| Compound | Symmetry | Case | Functional | Remark | Formation energy [eV per atom] | expt. |
|---|---|---|---|---|---|---|
| PbHfSr2O6 | P4/mmm, No. 123 | - | vdW-DF-C09 | - | -2.82 | - |
| PtMoS4 | C2/m, No. 12 | - | r2SCAN | doubtful: it includes the strain energy of another functional's geometry | -0.44 | - |
| Ti2CTe2 | I4/mmm, No. 139 | - | rVV10 | - | -0.44 | - |
| Pb8SeTe7 | C2/m | - | PBE | - | -0.43 | - |
| TaWCN | P3m1 | - | LDA | - | -0.82 | - |
| BaCaTi2O6 | P4/mmm | - | SCAN | doubtful: it includes the strain energy of another functional's geometry | -3.45 | - |
| Ni2Rh5Ir5B3 | Pmma, No. 51 | - | PBE | - | -0.06 | - |
| TaLaO4 | Cmmm, No. 65 | - | PBE | doubtful: it includes the strain energy of another functional's geometry | -2.98 | - |
| ordered In0.2Sc0.8N | R-3m, No. 166 | - | r2SCAN | - | -1.73 | - |
| cubic TiPbO3 | - | started as Pm-3m | LDA | - | -2.57 | TiPbO3 (macedonite, P4mm): formation enthalpy = -1198.7 kJ/mol (298.15 K) |
| LiNO3 | R3m | - | r²SCAN+D3(BJ) | - | -0.95 | LiNO3 (R-3c): formation enthalpy = -115.47 kcal/mol (298 K) |
| ReW2S6 | - | sheet | AM05 | doubtful: it includes the strain energy of another functional's geometry | -0.64 | - |